Crystal; Space group; Case; Method; Result
Ti5Al2C3; R-3m; Zn substituting for Al, 1 in 8; vdW-DF2; average DOS within approximately ±0.4 eV of the Fermi level 0.418 states/eV per atom
Ba3Gd4O9; R3; -; PBEsol; "unit-cell edge length a 6.111 Å; unit-cell edge length c 25.65 Å"
Ca2IrRhSi2; P21/m; -; PBEsol; mean atomic volume 19.2 Å³/atom
MoRu7; P-6m2; -; r2SCAN+SOC; average DOS within approximately ±0.2 eV of the Fermi level 0.847 states/eV per atom
AuCu5Ga2; I4/mmm; point defect Ga_Cu (q = 0) (next to 8 Cu and 4 Ga), 32-atom cell; optPBE-vdW; average DOS within approximately ±0.4 eV of the Fermi level 0.298 states/eV per atom
SrPdPO5; C2/c; neutral Li interstitial, 32-atom cell; rMS-RPBEl; average DOS within approximately ±0.4 eV of the Fermi level 0.215 states/eV per atom
Ni3Rb2S4; Fmmm; (110) slab, 10.0 Å film; r2SCAN+rVV10; workfunction 3.95 eV
Br2NbO; C2; atomically thin sheet, 1 layer; mTASK; EA 4.35 eV
CdK2N12; C2/m; point defect V_K (q = 0), 45-atom cell; PBEsol; highest spin moment of any atom 0.034 Bohr magnetons
Co5Fe; P4/mmm; (110) slab, 5.2 Å film; vdW-DF-C09; workfunction 4.48 eV
LaNi3Zn2; -; (110) film, about 12 Å thick (on the ordered crystal's own axes), with Cu for the outermost Ni; HSE12; workfunction 3.39 eV
Ca3Pt2Rh2Ge4; Immm; neutral Pt vacancy, 33-atom cell; WC; average DOS within approximately ±0.4 eV of the Fermi level 0.415 states/eV per atom